Computed values

Cd3 O1 Se1 Te4 Zn3 (#8)
functional: r²SCAN
remark: doubtful: the cell and its end members may not have kept one structure
energy of mixing from Cd3Zn3Se2Te4 and Cd3Zn3O2Te4 in the Cm structure: 37.03 meV/atom